Computed values

Si(100)-(2×1) with one OH and one H coadsorbed on each dimer in a non-alternating arrangement along the row, O atom (in C5H8O2; bonded to H and C; accepting an H bond from O, donating an H bond to O) of reacted acetylacetone (enol) (inserted into a surface Si-Si bond), surface concentration Γ = 0.85 nm⁻²; HSE06 ΔSCF on r2SCAN+rVV10 geometries (remark: other products may be lower); O 1s binding energy (referenced to the vacuum level of the adsorbate-free surface, calibrated to one measured line): 537.59 eV
gaseous Fe(OH)2, name: dihydroxoiron; ωB97M-V//ωB97X-D3(BJ); ground-state spin multiplicity (2S + 1): 5
an isolated pair of neutral Li and C atoms, lowest electronic state found, the interaction energy over the bare nuclei's repulsion; scalar-relativistic r2SCAN (remark: not checked against measurements); V(r)/[Z₁Z₂e²/(4πε₀r)] at a separation of 0.6 Å: 0.0835; V(r)/[Z₁Z₂e²/(4πε₀r)] at a separation of 0.7 Å: 0.0625; V(r)/[Z₁Z₂e²/(4πε₀r)] at a separation of 0.8 Å: 0.0484; V(r)/[Z₁Z₂e²/(4πε₀r)] at a separation of 0.9 Å: 0.0375; V(r)/[Z₁Z₂e²/(4πε₀r)] at a separation of 1 Å: 0.0280; V(r)/[Z₁Z₂e²/(4πε₀r)] at a separation of 1.1 Å: 0.0199
beta-MoGe2 (I4/mmm), r2SCAN structure; PBEsol; ρ₀λ product along a (constant mean free path approximation): 51.5 ×10⁻¹⁶ Ω m²; ρ₀λ product along c (constant mean free path approximation): 25.2 ×10⁻¹⁶ Ω m²; ρλ product (constant mean free path, from the direction-averaged conductivity): 38.2 ×10⁻¹⁶ Ω m²
zinc-blende GeSi (F-43m), In on Si's site, ordered model, charge -1, no free-carrier scattering; r2SCAN + T-matrix and Boltzmann transport (remark: this method missed its lab check on dopants that give free carriers; the real, disordered material conducts heat much less well); lattice thermal conductivity at 300 K for a defect concentration of 1 × 10¹⁷ cm⁻³: 127 W/(m K); phonon thermal conductivity at 300 K and a defect density of 1 × 10¹⁸ cm⁻³: 119 W/(m K); phonon thermal conductivity at 300 K and a defect density of 1 × 10¹⁹ cm⁻³: 90.4 W/(m K); phononic thermal conductivity at 300 K with 1 × 10²⁰ defects per cubic centimeter: 47.2 W/(m K); phonon heat conductivity for 1 × 10²¹ defects per cubic centimeter at 300 K: 18.4 W/(m K)
RhCl(PF3)2 adsorbate on Rh(211); RPBE//rev-vdW-DF2 (remark: the same calculation in rev-vdW-DF2 missed its lab check; a bond is so stretched that an adsorbate may be little more than its pieces; some starts fell apart, so it may be short-lived); adsorption energy E_ads (negative = bound): -2.22 eV; ΔE_form, energy zero set by solid Rh and HCl, HF, PH3 and H2 gases: -4.34 eV
α-quartz SiO2 (P3221), interstitial Mg; DD-RSH-CAM (remark: a lower state may be missing; a further charge may be stable; this method missed its lab check); highest thermodynamically stable charge state: 2 e; minimum stable charge state: 0.00 e
hydrogenated amorphous silicon carbide (SiC:H) with 42% H (modelled as Si40C44H60), reaction Si-C + H2O → Si-OH + H-C of one molecule with one Si-C bond, at one 1.92 Å bond picked for a low transition state, with the attacked Si bonded to 1 H and 3 C, and the leaving C to 4 Si at angles of 82°, 110° and 130° to the bond; r2SCAN+rVV10 (remark: not checked against measurements; the glass is a bond-switching model); E(pre-reaction complex) − E(empty glass) − E(free molecule): 0.02 eV
NiSi (Pnma), free-standing 1.07 nm diameter [001] nanowire, 42 atoms per repeat, as Ni21Si21; RPBE on rescaled r2SCAN geometries (remark: this method missed its lab check on elements' work functions; partly reconstructed from the ideal cut); work function: 4.45 eV
B* on Co(0001); RPBE//rev-vdW-DF2 (remark: the same calculation in rev-vdW-DF2 missed its lab check); formation energy referenced to gas-phase BH3 and H2: -0.04 eV
bare Cr2O3(01-12), reaction Cr(acac)2* + Hacac(g) → Cr(acac)3* + H* (on O) at a top Cr atom (originally bonded to 5 O), 1.32 nm² cell; RPBE//r2SCAN+rVV10 (remark: not checked against measurements; a state may be metastable; crowded by its periodic images); reaction energy of ligand uptake: 0.54 eV
gas-phase silylation SiH2Cl2 + SiH2Cl2 → SiHCl2SiHCl2 + H2; PW6B95-D3(BJ)//ωB97X-D3(BJ) (remark: not checked against measurements); ΔrH(298 K): 13.3 kJ/mol
the gas-phase reaction ZnMe(OEt) → ZnMe + OEt; ωB97M-V//PBE0-D3(BJ) (remark: not checked against measurements; unsure, as CCSD(T) disagrees); ΔH_diss(298 K) of the bond: 358.9 kJ/mol; ΔG (298 K, 1 bar): 313 kJ/mol; ΔG (500 K, 1 bar): 280 kJ/mol; ΔG (700 K, 1 bar): 246 kJ/mol
BN (F-43m, #216), antiphase domain boundary on (110), after in-plane rigid-body translation from the ideal structure, repeat period 30 Å; HSE06 on r2SCAN geometries (remark: not checked against measurements); computed BGN: 1.282 eV; valence band maximum relative to that of the perfect crystal: 1.229 eV; E_CBM − E_CBM(perfect crystal): -0.053 eV; computed bandgap of the fault-free crystal: 5.789 eV
adsorbed SiCl2I2 on the silicon-terminated (210) surface of TiSi (indexed with b < c < a); detailed balance with unit sticking on optB88-vdW//rev-vdW-DF2 (remark: the same calculation in rev-vdW-DF2 missed its lab check on binding energies; an adsorbate has partly split; some starts fell apart, so it may be short-lived); log10 k_des(200 °C) in s⁻¹: -5.0; log10 k_des(300 °C) in s⁻¹: -1.2; log10 k_des(400 °C) in s⁻¹: 1.4
one Ir atom on free-standing graphene with a V1 defect (single C vacancy); r2SCAN+rVV10 (remark: not checked against measurements; leaving the opening costs more); barrier to cross the sheet from its landing position: 3.51 eV